| Compound | Space group | Theory | Surface energy per unit area [J m-2] |
|---|---|---|---|
| Cs3BAs2 (22-1) | C2/c | r2SCAN | 0.19 |